Formula, Space group, System, Method, Remark, Result
SiF3I(ads) on IrSi(011) (b < a < c setting) with outermost Si layer, -, -, rev-vdW-DF2, -, "change in zero-point energy upon adsorption 0.02 eV; net atoms-in-molecules (AIM) charge of the adsorbate 0.00 e; work-function difference between the surface with and without the adsorbate, one adsorbate per 1.57 nm² -0.06 eV; highest harmonic wavenumber of the adsorbate 944 1/cm"
bare Mo(110) versus amorphous Ta2O5 with 4.7 OH per nm², -, "initial uptake of MoO2Cl2 after the inhibitor pyridine (100 Pa; a full layer wherever it stays), precursor at 10 Pa", transition-state theory on rev-vdW-DF2//r2SCAN+rVV10 (no better than guessing on published processes), "this method missed its lab check on sticking probabilities; first steps on ideal surfaces, not a film's selectivity; one patch of a glass that a learned potential made; the slab has a lower form; this approach missed its lab check on selectivity; uptake on Mo(110) is rough; uptake on Ta2O5 may be too high", orders of magnitude by which uptake on Mo(110) is faster than on Ta2O5 at 250 °C -2.4; orders of magnitude by which uptake on Mo(110) is faster than on Ta2O5 at 400 °C -2.9; orders of magnitude by which uptake on Mo(110) is faster than on Ta2O5 at 550 °C -2.9
InAs (indium monoarsenide), -, "Er-on-In substitution, neutral, 1e20 defects/cm³", HSE06 (partly with r2SCAN force constants) + T-matrix and Boltzmann transport, the same calculation in r2SCAN missed its lab check, LTC at 300 K with the defect modelled solely by its mass difference ΔM 22.9 W/m·K; lattice thermal conductivity at 300 K with defect scattering from force-constant changes only 15.9 W/m·K
amorphous InGaZnO4 with 6.9 OH per nm², -, "surface In atom (bonded to 5 O, and to Cl of the adsorbate; 1.2 Å below the adsorbate-free surface's top heavy atom) beside reacted TaCl5 (split into Cl4Ta (on In and O) and Cl (on Ga)), coverage 0.86 per nm²", PBEsol ΔSCF on r2SCAN+rVV10 geometries, "its lab check passed, but had no case like this; one small patch, and a learned potential made the glass; the surface is metastable, as it has a lower form; other products may be lower", In 3d5/2 binding energy shift relative to the substrate peak 0.55 eV
a-SiN:H with 20 at.% H (Si44N62H26 model), -, "reaction Si-N + NH3 → Si-NH2 + H-N of one molecule with one Si-N bond, for the bond with the lowest-energy transition state found", r2SCAN on r2SCAN+rVV10 geometries, "barely checked against measurements; the glass is a bond-switching model; probably about 0.2 eV too low, to judge by coupled cluster on molecules", activation energy relative to the molecule's lowest-energy state next to the bond 0.65 eV
4H-SiC, P63mc, "interstitial Ir, net spin 1 μB at charge +2 and 0 μB at charge +1, in a metastable form at charge +1", DD-r2SCAN, one charge is never the lowest (negative U), "total mass-weighted distortion ΔQ (+2/+1) 3.36 amu^½ Å; largest atom displacement on changing charge state, +2/+1 0.20 Å"
clean (111) facet of Cu2O, -, "ordered monolayer of the phosphonic acid C11H23O3P (R-PO(OH)2 → RPO3H* + H*, R = undec-10-enyl, H* on a surface anion), surface density 4.84 molecules per nm², 3 in each cell", optB88-vdW on rev-vdW-DF2 geometries, "not checked against measurements; a non-stoichiometric surface may be more stable; not every molecule is bonded to the surface; protons moved, so the layer isn't quite the equation's product; includes a rearrangement of the surface", energy change per molecule on reaction of the gas with the uncoated surface (negative if energy is released) -3.23 eV
InF3(01-12), -, "reaction In* + 3 F* + CO(g) → In vacancy + InF3(CO)(g) at a top In atom (originally bonded to 6 F), 1.17 nm² cell", rev-vdW-DF2//r2SCAN+rVV10, not checked against measurements, "overall reaction energy, normalised to the number of atoms removed 3.85 eV"
GaN (gallium mononitride), -, "Sb incorporated on the N sublattice (Sb_N), spin magnetic moments of 2 and 1 μB in charge states +2 and +1, respectively", HISS, the spin is unsure; such values missed their lab check, "relaxation energy in charge state +2, from the equilibrium geometry of charge state +1 0.52 eV; Huang-Rhys parameter for charge state +2, from the relaxed geometry of charge state +1 14; effective phonon energy ħΩ in charge state +2, along the +2/+1 configuration coordinate 30 meV; relaxation energy in charge state +1, from the equilibrium geometry of charge state +2 0.58 eV; Huang-Rhys parameter for charge state +1, from the relaxed geometry of charge state +2 15; effective phonon energy ħΩ in charge state +1, along the +2/+1 configuration coordinate 34 meV"
elementary step CH2N* + * → HCN* + H* on Al3Ti(110) with Al termination, -, -, rev-vdW-DF2, this method missed its lab check, activation energy from the adsorbed reactant 1.15 eV
(001)-oriented anatase TiO2/SiO2 superlattice, -, "1 and 1 cation planes in turn, stress-free, space group I-4m2, the ideal anatase cell's axes a ≤ b, single domain at 0 K and fixed strain", r2SCAN+rVV10 with PBEsol's Born charges and ε∞, this method missed its lab check, k value normal to the layers between fields of ±1 MV/cm 11.8; change in cross-plane polarization from 0 to 1 MV/cm 0.96 μC cm⁻²; stored energy density ∫E dP from 0 to 1 MV/cm normal to the layers 0.48 J/cm³
clean (0001) surface of ruthenium, -, "surface Ru atom (bonded to 9 Ru, and to N and Hf of the adsorbate; 0.2 Å above the adsorbate-free surface's top heavy atom) beside intact adsorbed Hf(NMe2)4, surface coverage 0.99 nm⁻²", r2SCAN on r2SCAN+rVV10 geometries, -, Bader atomic charge q(Ru) in the electronic ground state -0.05 e; Bader charge of Ru with the core hole (hole charge included) -0.30 e
the gas-phase dissociation IrBr2⁺ → IrBr + Br⁺, -, -, ωB97M-V//ωB97X-D3(BJ), "not checked against measurements; includes a large, rough spin-orbit shift; a ground state's spin is unsure", energy of dissociation at 0 K 5.23 eV
"amorphous mixed oxide of indium, gallium and zinc in the atomic proportions 1:3:2", -, "O atom (bonded to 1 In and 2 Ga; 3.98 Å from the defect) at an O vacancy (charge +2; the missing O was bonded to 2 In, 1 Ga and 1 Zn; nearest metals In at 2.1 Å, Ga at 2.2 Å, Zn at 2.5 Å, Zn at 3.6 Å and In at 3.6 Å)", LAK on r2SCAN geometries, such values missed their lab check; a learned potential made the glass, electric quadrupole coupling constant C_Q of the O-17 nucleus 3.91 MHz
nonpolar orthorhombic Pbcn HfO2 co-doped with 3.12% La on the cation sublattice and 1.56% F on the anion sublattice, -, "stress-free, Hf31LaO63F SQS supercell, one configuration", DFT-PBEsol, not checked against measurements, "energy difference from the polar Pca2_1 phase, E − E(Pca2_1) 58.8 meV per formula unit"
bare W(110), -, "reaction Ru(acac)2(CO)2 → Ru(acac)(CO)2* + acac* (Ru(acac)2(CO)2 = bis(acetylacetonato)dicarbonylruthenium), 1.48 nm² cell", rev-vdW-DF2//r2SCAN+rVV10, r2SCAN+rVV10 missed its lab check on barriers; crowded by its periodic images; the saddle covers only part of the step, TS energy relative to separated reactants -5.16 eV
"m-HfO2(-111), clean surface", -, "ligand transfer O* + BF3 → O-BF2* + F*, which hands F to a top Hf atom (originally bonded to 6 O), simulation cell with a 1.31 nm² cross-section parallel to the surface", rev-vdW-DF2//r2SCAN+rVV10, not checked against measurements; a higher saddle may lie on the way; the saddle covers only a later part of the step; the saddle covers only part of the step, "reverse activation barrier, E_a,rev 0.03 eV"
gaseous HfCl2(NMe2)2, -, -, PBE0-D3(BJ), -, "dipole moment of the molecule, μ 3.58 D; orbital energy of the HOMO -6.77 eV; calculated HOMO/LUMO gap, ΔE_H-L 6.08 eV; vibrational zero-point energy 434.2 kJ/mol; S° at T = 298 K 514 J/(mol K); strongest infrared absorption peak, harmonic wavenumber 2988 1/cm"
Se_ads on free-standing monolayer puckered GeSe, -, -, hybrid DFT (HSE06), one charge is never the lowest in HSE06 (negative U); an unsure charge correction; such values missed their lab check, ε(−/2−) − E_v 1.58 eV; E_c − ε(−/2−) 0.33 eV; ε(-1/-2) − E_vac -3.54 eV
amorphous SiO2 with 4.1 OH per nm², -, "reaction O-H* + MoCl5 → O-MoCl4* + HCl at a full inhibitor layer of methanesulfonic acid (bound by MeSO3H + OH* → CH3SO3* + H2O; 3.4 per nm²), less one molecule per cell,, 1.45 nm² cell", r2SCAN+rVV10, not checked against measurements; one patch of a glass that a learned potential made; the separated products may be too high; the slab has a lower form, reaction energy from the separated reactants to the separated products 0.34 eV
Si(111) with a full top-site Cl termination (one Cl per top Si atom) after adsorbing 5.2 Cl per nm², -, simulation cell with a 1.15 nm² cross-section parallel to the surface, r2SCAN+rVV10, "a rebuilt layer, which a real surface needn't reach; this method missed its lab check on level shifts", "modification-induced vacuum level shift, measured against the potential deep inside the slab 0.08 eV"
gas-phase dissociative ionization e⁻ + GaMe2 → GaMe⁺ + CH3 + 2 e⁻, -, -, ωB97M-V//ωB97X-D3(BJ), not checked against measurements, 0 K thermochemical threshold energy 9.18 eV
gas-phase dissociative electron attachment e⁻ + GaMe2(tBu) → GaMe(tBu) + CH3⁻, -, -, PBE0-D3(BJ)//ωB97X-D3(BJ), not checked against measurements, 0 K thermochemical threshold energy 3.14 eV
reaction AlH(dmap)* → AlH* + dmap* on Cu(111), -, dmap: 1-dimethylamino-2-propoxide, rev-vdW-DF2, the saddle has no imaginary mode on a rigid slab; DFT didn't follow the whole path, breaking Al-O bond distance at the TS 3.63 Å; net Bader charge on the adsorbate in the activated complex 0.32 e; ΔE_ZPE‡ for the forward reaction -0.08 eV
Ca/Hf co-substituted wurtzite Al0.67Sc0.33N with cation-site fractions of 8.33% Ca and 8.33% Hf, -, "stress-free, Al24Sc16Hf4Ca4N48 SQS supercell, one configuration", r2SCAN+rVV10, the same calculation in HSE06 missed its lab check, calculated E_g (counting any defect levels) 2.45 eV
fragmentation pathway [SnClI2]⁺ → SnClI + [I]⁺ (gas phase), -, -, ωB97M-V//ωB97X-D3(BJ), not checked against measurements, energy of dissociation at 0 K 3.17 eV
"ZrO2:Cr (Pca2₁, 6.25% cation-site substitution, 1.56% of O sites vacant for charge balance)", -, "stress-free, Zr30Cr2O63 SQS supercell, one configuration", DFT (r2SCAN), not checked against measurements, a-axis lattice constant 5.277 Å; unit-cell parameter b 5.063 Å; lattice parameter c 5.081 Å
amorphous In-Ga-Zn oxide (In:Ga:Zn = 10:1:1), -, "O atom (bonded to 2 In and 1 Zn; to 3 In and 1 Zn without the defect; 3.51 Å from the defect) at interstitial H (charge -1; as a hydroxyl; nearest metals In at 2.4 Å, In at 2.5 Å, In at 2.6 Å, In at 2.7 Å and In at 2.9 Å)", HSE06 on r2SCAN geometries, "such values missed their lab check; a learned potential made the glass; the structure isn't a minimum in HSE06; it may ionize in a larger cell; metals trap two of the electrons, and in HSE06 such forms are almost never as stable as charge +1; includes a lasting rearrangement of the glass", electric quadrupole coupling constant C_Q of the O-17 nucleus 5.13 MHz
gas-phase ion-pair formation e⁻ + Sb(SiMe3)2 → Sb(SiMe3)⁻ + SiMe3⁺ + e⁻, -, -, ωB97M-V//ωB97X-D3(BJ), not checked against measurements, 0 K thermochemical threshold energy 7.14 eV
amorphous Si3N4 surface with 4.3 NH2 nm⁻² and 4.3 NH nm⁻², -, "reaction [C5H7O2]* + Ru(PhEt)(Et-chd) → [C5H7O2]Ru(PhEt)* + Et-chd (Ru(PhEt)(Et-chd) = (1-ethyl-1,4-cyclohexadiene)(ethylbenzene)ruthenium) at a full inhibitor layer of acetylacetone (enol) (bound by Hacac + NH2* → C5H7O2* + NH3; 3.4 per nm²), less one molecule per cell,, lateral cell area 1.16 nm², under 10 Pa of gas", transition-state theory on rev-vdW-DF2//r2SCAN+rVV10, not checked against measurements; its edge-sharing tetrahedra may be unusually reactive; no saddle was found; one patch of a glass that a learned potential made; the products lie above the transition state; the slab has a lower form; with estimated vibrations, "base-10 logarithm of the per-site net rate in s⁻¹ at 150 °C, assuming no competing reactions -21.5; base-10 logarithm of the per-site net rate in s⁻¹ at 250 °C, assuming no competing reactions -16.5; base-10 logarithm of the per-site net rate in s⁻¹ at 350 °C, assuming no competing reactions -13.1"
reaction CoCp(CO)* → Co(Cp)* + CO* on Co/Si-terminated CoSi(100), -, -, RPBE//rev-vdW-DF2, -, activation energy from the adsorbed reactant 0.36 eV
AlN (aluminium nitride), -, "vacancy-Be pair (V_Al–Be_Al), ground-state configuration along the migration path", DFT (r2SCAN), the pair may not be bound; a rival form or path lies close; not checked against measurements, "P_min (q = -4, E_F at VBM), lowest principal value of the elastic dipole tensor P_ij (P > 0 for expansion) -23.0 eV; median eigenvalue of P_ij for q = -4 and E_F = E_v (positive = lattice expansion) 22.1 eV; highest principal component of the elastic dipole tensor, P_max (charge state -4, Fermi level at the valence band maximum, positive for expansion of the host) 23.0 eV"